HSE06 gives an O vacancy in wolframite-type ScNbO$_{4}$ (on the 4g position, fractional coordinates 0.28, 0.39, 0.06) (remark: further charges may be stable) a zero-phonon line energy E$_{ZPL}$ for capture of a hole by the defect with charge +1 of 3.70 eV, a Franck–Condon shift for hole capture at charge +1 of 1.13 eV, a mean phonon energy E$_{ph}$ for capture of a hole by the +1 charge state of 64 meV, a lower bound on the Huang–Rhys factor S for hole capture in charge state +1 of 17.7, a classical NMP hole-capture barrier (initial charge state +1) of 1.46 eV and an emission maximum assuming radiative hole capture by a center of charge +1 of 2.57 eV.
r2SCAN+U predicts that the (11$\bar{2}$0) facet of lanthanum cobalt iron oxide La$_{2}$CoFeO$_{6}$ in R$\bar{3}$ (outermost layer 2 O, subsurface O) has a position of filled surface states above the valence band edge of 0.15 eV and a direction-averaged surface stress (tensile positive) of 1.3 N/m.
r2SCAN with HSE06 band edges gives Sr on C's site in 4H-SiC in P63mc (site 2a at 0 0 0.19, in the growth that favours it most) (remark: further charges may be stable) a defect formation energy at the valence band maximum (q = +4) of 5.99 eV, a defect formation energy at the valence band maximum (q = +3) of 6.60 eV, a defect formation energy at the valence band maximum (q = +2) of 8.24 eV, a defect formation energy at the valence band maximum (q = +1) of 10.26 eV, a defect formation energy at the valence band maximum (q = 0) of 13.15 eV and a defect formation energy at the valence band maximum (q = -1) of 15.78 eV.
r2SCAN gives the (001) facet of sodium palladium chloride Na$_{2}$PdCl$_{4}$ in P4/ncc (outermost layer PdCl$_{4}$, subsurface 4 Na, from the bulk band edges) an electron affinity of 5.5 eV.
r2SCAN gives Sr3Sc2O6 in I4/mmm an E$_{f}$ of -3.4 eV per atom.
HSE06 predicts that the (010) facet of ordered Mg$_{0.75}$Hg$_{0.25}$Se in Pmn2$_{1}$ (outermost layer MgHgSe$_{2}$, subsurface Mg$_{2}$Se$_{2}$, from the bulk band edges) has an IP of 6.7 eV.
HSE06 gives the (001) surface of SrBiS2F in P4/nmm (ending in S over Bi, from the bulk band edges) an electron affinity of 4.2 eV.
r2SCAN with HSE06 band edges predicts that Zn-site Li in AgZnPO$_{4}$ in P2$_{1}$/c (defect formation energy minimized over growth conditions) (remark: further charges may be stable) has a defect formation energy at the valence band maximum (q = 0) of 0.86 eV and a defect formation energy at the valence band maximum (q = -1) of 2.26 eV.
r2SCAN gives a configurationally random alloy of Ni$_{1.5}$Fe$_{0.5}$B in I4/mcm a mixing energy per atom (ΔE$_{mix}$) of 33.6 meV atom⁻¹, an alloy interaction parameter of 0.269 eV per shared site, a net spin magnetization of 0.49 μB/atom, a density ρ of 8.04 g/cm³ and a (V − V$_{Vegard}$)/V$_{Vegard}$ of 0.6 %.
r2SCAN+rVV10 predicts that the (110) facet of inverse perovskite Ba$_{3}$PbO (outermost layer a half-occupied layer of Ba, subsurface BaPbO) has a surface energy per unit area of 0.6 J/m2.
r2SCAN predicts that the (101) surface of Sc2MgPd4Al in P4/mmm (ending in half a plane of Pd over MgAl, 2 Pd and 2 Sc) has a vacuum work function of 4.0 eV.
r2SCAN+rVV10 predicts that the (111) surface of Ba6Sn2NF in Fm-3m (ending in Ba3Sn over N) has a vacuum work function of 2.3 eV.
r2SCAN gives the (100) facet of marcasite-type NiAs$_{2}$ (outermost layer As, subsurface Ni) a surface energy per unit area of 1.1 J/m2.
r2SCAN+rVV10 with HSE06 band edges gives Sn on Ba's site in BaAu2SnS4 in C2221 (in the growth that favours it most) (remark: further charges may be stable) a defect formation energy at the valence band maximum (q = 0) of 1.00 eV.
r2SCAN+rVV10 with HSE06 band edges predicts that an As vacancy in beta-As$_{2}$Te$_{3}$ in R$\bar{3}$m (defect formation energy minimized over growth conditions) has a defect formation energy at the valence band maximum (q = +1) of 0.22 eV and a defect formation energy at the valence band maximum (q = -3) of 0.70 eV.
r2SCAN with HSE06 band edges predicts that O-site S in cerussite (PbCO$_{3}$) (4c site (0.1, 0.25, 0.59)) (remark: further charges may be stable) has a N$_{unpaired}$ (q = +1) of 1 and a N$_{unpaired}$ (q = 0) of 0.00.
r2SCAN gives a random alloy of Co2Mn0.75Hf0.25Sn in Fm-3m a site-averaged size of the atomic-sphere spin moment on cobalt of 1.04 μ_B, a site-averaged size of the atomic-sphere spin moment on hafnium of 0.20 μ_B and a site-averaged size of the atomic-sphere spin moment on manganese of 3.47 μ_B.
r2SCAN with HSE06 band edges gives Bi-site Sn in yttrium bismuth oxide YBiO$_{3}$ in R3c a (+1/-1) transition level above the valence band of 2.51 eV and a (+1/-1) transition level below the conduction band of 1.79 eV.
r2SCAN predicts that a neutral N vacancy in Mg3N2 in Ia-3 (site 8a at 0 0 0, N-rich) has a defect formation energy of 3.9 eV.
r2SCAN with HSE06 band edges gives a Cu vacancy in silver copper gallium oxide AgCuGa$_{2}$O$_{4}$ in P$\bar{6}$m2 (defect formation energy minimized over growth conditions) a formation energy (E$_{F}$ = E$_{g}$/2) of 0.72 eV.
r2SCAN with HSE06 band edges gives O-site F in yttrium tungsten oxide Y$_{6}$WO$_{12}$ in R$\bar{3}$ (frac. coords [0.03, 0.22, 0.4], Wyckoff symbol 18f) a zero-phonon line energy E$_{ZPL}$ for capture of a hole by the defect with charge 0 of 3.73 eV, a Franck–Condon shift for hole capture at charge 0 of 0.94 eV, a mean phonon energy E$_{ph}$ for capture of a hole by the 0 charge state of 76 meV, a lower bound on the Huang–Rhys factor S for hole capture in charge state 0 of 12.4, a classical NMP hole-capture barrier (initial charge state 0) of 2.07 eV and an emission maximum assuming radiative hole capture by a center of charge 0 of 2.79 eV.
PBE0 gives the complex formed by B-site Si and N-site S in BN in F$\bar{4}$3m an E$_{bind}$ (S$_{\mathrm{N}}^{•}$ + Si$_{\mathrm{B}}^{•}$ -> (S$_{\mathrm{N}}$-Si$_{\mathrm{B}}$)$^{••}$, positive = bound) of -2.12 eV, an E$_{bind}$ (S$_{\mathrm{N}}^{•}$ + Si$_{\mathrm{B}}^{×}$ -> (S$_{\mathrm{N}}$-Si$_{\mathrm{B}}$)$^{•}$, positive = bound) of -0.54 eV and an E$_{bind}$ (S$_{\mathrm{N}}^{•}$ + Si$_{\mathrm{B}}$′ -> (S$_{\mathrm{N}}$-Si$_{\mathrm{B}}$)$^{×}$, positive = bound) of 0.43 eV.
HSE06 predicts that Te$_{2}$SeO$_{7}$ in Pmn2$_{1}$ has a calculated band gap of the monolayer of 4.58 eV.
HSE06 predicts that Ba-site Cu in tetragonal perovskite BaTiO$_{3}$ (remark: By its imaginary polar vibration the perfect crystal would distort at 0 K, and these numbers are for the undistorted form) has a (+1/0) donor level above the valence band of 0.99 eV, a (+1/0) donor level below the conduction band of 2.36 eV, a (0/-1) acceptor level above the valence band of 2.67 eV and a (0/-1) acceptor level below the conduction band of 0.68 eV.